DFT results

WC predicts that LiHfRhGe in F-43m (remark: without LO-TO splitting) has a highest zone-center phonon of 411 cm⁻¹.
HSE predicts that Na₂WBr₆ in Fm3̄m (remark: without LO-TO splitting) has a highest zone-center phonon of 296 cm⁻¹.
GGA-PBEsol predicts that In₆Ga₂N in Fm3̄m (remark: without LO-TO splitting) has a highest zone-center phonon of 212 cm⁻¹.
GGA-PBEsol predicts that PtCd₈ in I4/mmm (remark: without LO-TO splitting) has a highest zone-center phonon of 134 cm⁻¹.
GGA-PBEsol predicts that Zr6Ge2N in P-31m (remark: without LO-TO splitting) has a highest zone-center phonon of 407 cm⁻¹.
PBEsol+SOC gives MgTaRu₂ in P4/mmm (remark: without LO-TO splitting) a highest zone-center phonon of 329 cm⁻¹.
PET-OMat-S (machine-learned potential) gives Tl₂PuCl₆ in P3̄m1 (remark: without LO-TO splitting) a highest zone-center phonon of 285 cm⁻¹.
GFN1-xTB (tight binding) gives TaNb₂WSe₈ in Pmm2 (remark: without LO-TO splitting) a highest zone-center phonon of 275 cm⁻¹.